amorphous Sb15Ge14Se36S35; r²SCAN with HSE06's shift (remark: a learned potential made the glass; this method failed a lab check: Tauc gap, between like materials); calculated Tauc band gap: 1.70 eV
amorphous Zr$_{0.28}$Hf$_{0.27}$La$_{0.23}$Ti$_{0.22}$O$_{1.885}$; r²SCAN with HSE06's shift (remark: a learned potential made the glass); calculated Tauc band gap: 4.49 eV; refractive index (633 nm): 2.161
amorphous Si43La24Nb19Al14 oxide; r²SCAN with HSE06's shift (remark: a learned potential made the glass); calculated Tauc band gap: 4.81 eV; refractive index (633 nm): 1.798
amorphous AlSiYO$_{x}$N$_{y}$ (Al:Si:Y = 50:28:22, O:N = 70:30); r²SCAN with HSE06's shift (remark: a learned potential made the glass); calculated Tauc band gap: 4.92 eV; refractive index (633 nm): 1.862
amorphous Ge$_{37}$Te$_{63}$; r²SCAN with HSE06's shift (remark: a learned potential made the glass; this method failed a lab check: Tauc gap, between like materials); calculated Tauc band gap: 0.468 eV
amorphous Ag$_{18}$As$_{20}$S$_{62}$; r²SCAN with HSE06's shift (remark: a learned potential made the glass; this method failed a lab check: Tauc gap, between like materials); calculated Tauc band gap: 1.55 eV
amorphous As$_{39}$Ge$_{11}$Sb$_{11}$Te$_{39}$; r²SCAN with HSE06's shift (remark: a learned potential made the glass; this method failed a lab check: Tauc gap, between like materials); calculated Tauc band gap: 0.636 eV
amorphous HfLuO$_{x}$N$_{y}$ (Hf:Lu = 65:35, O:N = 50:50); r²SCAN with HSE06's shift (remark: a learned potential made the glass); calculated Tauc band gap: 3.33 eV; refractive index (633 nm): 2.427